| compound | space group | system | theory | remark | result |
|---|---|---|---|---|---|
| Ca2MnIrO6 | C2/m | - | r2SCAN+U | - | V_zz at the Mn nucleus 0.95 ×10²¹ V/m²; Mn-site field-gradient asymmetry parameter 0.27 |
| CsNp(PO4)2 | No. 147 | at 300 K | DFT (r2SCAN) | - | κ_L along a 1.6 W/mK; lattice thermal conductivity κ_l in the b direction 1.6 W/mK |
| CaLaY2Co | P4/mmm | - | DFT (r2SCAN) | - | electronic DOS at the Fermi energy 1.04 per eV per atom |
| LaAu2Zn | No. 62 | 197Au Mössbauer resonance | DFT (r2SCAN) | - | electric quadrupole splitting at the gold nucleus -2.19 mm/s; V_zz at the Au nucleus -20.6 ×10²¹ V/m²; Au-site field-gradient asymmetry parameter 0.18 |
| CaTiSiO5 (calcium titanium silicate) | No. 15 | Ti vacancy | hybrid DFT (HSE06) | - | (4+/3+) thermodynamic transition level above the valence band edge 0.82 eV; (3+/2+) thermodynamic transition level above the valence band edge 1.49 eV |
| amorphous CaO on Si | - | - | r2SCAN with hybrid band edges | a learned potential made the glass; this method failed its lab check | conduction band offset (CaO relative to Si) 1.379 eV |
| Hf3Fe2Zn | No. 123 | - | r2SCAN+SOC | - | magnetocrystalline anisotropy constant -1.09 MJ/m³; magnetocrystalline energy -0.34 meV per magnetic atom |
| La2MnAuC | No. 123 | - | DFT (r2SCAN) | - | V_zz at the C nucleus -1.08 ×10²¹ V/m² |